Simulation summary

- the product complex of the gas-phase ligand exchange TiI4 + Al(CH3)3 → Ti(CH3)I3 + Al(CH3)2I, singlet: ωB97X-D3(BJ) ΔS with respect to the free reactants at 298 K and 1 bar -157.8 J/(mol K), iodine–aluminum interatomic distance for the additional bond joining the reactants 2.63 Å, order of the additional iodine-aluminum bond between the two reacting species from Mayer analysis 0.61, Hirshfeld charge of the first reactant fragment 0.07 e
- YPtSn intermetallic (Pnma, orthorhombic), r2SCAN structure, axes b < a < c: DFT (PBEsol) ballistic-limit conductance per cross-sectional area, current crossing the (001) plane 0.327 ×10¹⁵ S/m², ballistic-limit conductance per cross-sectional area, current crossing the (100) plane 0.347 ×10¹⁵ S/m², ballistic-limit conductance per cross-sectional area, current crossing the (010) plane 0.512 ×10¹⁵ S/m², ballistic-limit conductance per cross-sectional area, current crossing the (110) plane 0.463 ×10¹⁵ S/m², ballistic-limit conductance per cross-sectional area, current crossing the (101) plane 0.341 ×10¹⁵ S/m², ballistic-limit conductance per cross-sectional area, current crossing the (011) plane 0.482 ×10¹⁵ S/m²
- the reaction RuF2* → RuF* + F* on Ru(0001): harmonic transition-state theory on optB88-vdW//rev-vdW-DF2 (remark: the same calculation in rev-vdW-DF2 missed its lab check on barriers) log10 k_fwd (s⁻¹) at 200 °C 11.5, log10 k_fwd (s⁻¹) at 300 °C 11.7, log10 k_fwd (s⁻¹) at 400 °C 11.9, 300 °C reverse rate constant per site at unit coverages, log10(k/s⁻¹) 7.9
- amorphous SiO2 with 4.1 OH per nm², reaction Ru(acac)2(CO)2 → Ru(acac)2(CO)* + CO (Ru(acac)2(CO)2 = bis(acetylacetonato)dicarbonylruthenium) at a full inhibitor layer of (dimethylamino)trimethylsilane (bound by SiMe3(NMe2) + H* → SiC3H9* + C2H7N; 2.8 per nm²), less one molecule per cell,, 1.45 nm² cell: r2SCAN+rVV10 (remark: an unconfirmed saddle; one patch of a glass that a learned potential made; the slab has a lower form) Ru–O distance between the reacting atoms in the transition state 2.89 Å, Ru–C distance between the reacting atoms in the transition state 2.79 Å
- H-adsorbed Ge(100) (θ = 1.6 H/nm², clean starting surface: p(2×2), buckled dimers), removal of one surface atom as GeH2(g), 1.28 nm² cell: r2SCAN+rVV10 (remark: not checked against measurements; an upper bound) ΔE_removal at the most favorable site found, with any ligands drawn from the surface 5.04 eV
- adsorbed cyclo-CH2CH2CH2CH2CH2CH2CH2CH2 on the (211) surface of iridium: rev-vdW-DF2 (remark: this method missed its lab check on binding energies) adsorption Gibbs free energy ΔG_ads(T, p) at T = 200 °C and p = 10 Pa, harmonic approximation 0.22 eV, adsorption Gibbs free energy ΔG_ads(T, p) at T = 300 °C and p = 10 Pa, harmonic approximation 0.48 eV, adsorption Gibbs free energy ΔG_ads(T, p) at T = 400 °C and p = 10 Pa, harmonic approximation 0.74 eV
- model 2 of the SiO2/Si3N4 interface, N atom (bonded to 3 Si at 1.71 to 1.73 Å; 1.7 Å from the defect's centre; 6.2 Å into the amorphous Si3N4 from the interface) at a Si dangling bond (backed by three N) (charge -1; 5.4 Å into the amorphous Si3N4 from the interface) in a stack: r2SCAN ΔSCF on HSE06 geometries (remark: atoms' shifts narrowly missed their lab check; one small model of the interface; the defect has rebonded away from its first site; not converged with the cell's size) ΔBE (N 1s, same atom, with defect minus without) -0.37 eV
- single oxygen vacancy near the interface between (100)-oriented orthorhombic Hf0.5Zr0.5O2 and the amorphous SiO2 beneath it, 1.8 Å into the amorphous SiO2 from interface 1, total charge 0, reaction: Si-Si + H2O → Si-OH + H-Si: r2SCAN meta-GGA (remark: one path at one site in one model; the bonds that change differ from those named; not checked against measurements) initial-state energy on the reaction path, measured from the bare neutral site and isolated H2O -0.75 eV, TS energy referenced to the separated reactants, neutral site and gas-phase H2O 1.38 eV, final-state energy, E_FS, with the bare neutral site and H2O in the gas phase as the energy zero -0.43 eV